Calculated properties

Al5P2As2Sb (Imm2) was studied in B3LYP, where its calculated electronic band gap equals 2.27 eV.

tetragonal titanium gold silicide (TiAuSi₂) (P4/mmm) was studied in DFT-r2SCAN, where its N(E) within ~0.2 eV of EF equals 0.498 states/eV per atom, its average band velocity magnitude at EF equals 4.479 10⁵ m/s, its direction-averaged Drude plasma frequency equals 5.270 eV, its Drude plasma frequency for light polarized in the basal plane equals 4.992 eV, its intraband plasma frequency ωp (E ∥ c) equals 5.788 eV and its product of resistivity and electron mean free path, averaged over directions equals 11.26 10⁻¹⁶ Ω m².

Within DFT-HSE06, orthorhombic scandium bismuth selenide (Sc₃Bi₂Se) (Immm) (on the lattice of Sc3Sb2Se) is found to have a calculated electronic band gap of 0.00 eV.

Within DFT-r2SCAN, cubic LiTaIrIn intermetallic (F-43m) (on the lattice of LiTaIrAl) is found to have a calculated electronic band gap of 1.17 eV.

Within DFT (LDA), monoclinic gallium aluminum antimonide (Ga₂AlSb₃) (Cm) is found to have an average volume per atom of 28.0 Å3/atom.

tetragonal Sr₄ZnMg intermetallic (P4/mmm) was studied in HSE12s, where its N(E) within ~0.2 eV of EF equals 0.830 states/eV per atom, its isotropic shear modulus μ (Hill approximation) equals 10.12 GPa, its Young's modulus (Voigt–Reuss–Hill average) equals 25.19 GPa, its c11 equals 29.59 GPa, its c12 equals 8.47 GPa and its c13 equals 12.25 GPa.

Within DFT-r2SCAN, rhombohedral LiGeF₃ (R3m) (remark: doubtful: two programs disagree under PBEsol) is found to have a lattice parameter c of 7.183 Å.

Within DFT-PBEsol, Na2PbGeTe3Se (Cm) is found to have an average volume per atom of 28.7 Å3/atom.

Within PET-OMAD-S (machine-learned potential), tetragonal Pd₄Zn₂CdSn intermetallic (P4/mmm) (remark: doubtful: it relaxed to a cell whose proportions differ from the given one's by over 8%; without LO-TO splitting) is found to have a highest optical phonon frequency at Γ of 197 cm-1.

Within PBEsol+DMFT, orthorhombic rhodium gallium sulfide (RhGaS) (Pmn2₁) is found to have a calculated electronic band gap of 0.38 eV.

Within HSE06+D3(BJ), trigonal Sn₂GeS₃Se₃ (P3m1) is found to have a lowest Γ-point phonon frequency excluding acoustic modes (imaginary reported as negative) of 24.91 cm-1.

Within DFT-r2SCAN, cubic chromium iron cobalt silicide (CrFeCoSi) (F-43m) is found to have a mass per unit volume of 7.497 g/cc, a mean nearest-neighbour distance of 2.411 Å, a cell parameter a of 5.568 Å and a mean Si-site bond distance (CN = 8) of 2.411 Å.

Within DFT-PBEsol, monoclinic Sc₂Ru₃Sn intermetallic (C2/m) is found to have an average volume per atom of 15.9 Å3/atom.

Within SevenNet-l3i5 (machine-learned potential), Cu2GeS2Te (Imm2) (+2% uniaxial strain along [010]) is found to have a ΔE vs. the undeformed cell of 1.698 meV/atom and a stress along the uniaxial loading direction (positive for tension) of 1.273 GPa.

Within r²SCAN0, hexagonal Sr₂Ag₂PAs (P-6m2) is found to have a calculated lowest direct bandgap of 1.566 eV.

tetragonal YAg₂In₄ intermetallic (P4/mmm) was studied in DFT-r2SCAN, where its ρab (phonon-limited, 300 K) equals 20.09 μΩ-cm, its c-axis resistivity due to electron-phonon scattering at 300 K equals 32.49 μΩ-cm, its electron-phonon coupling strength λ equals 0.542 and its electron mean free path at 300 K equals 7.675 nm.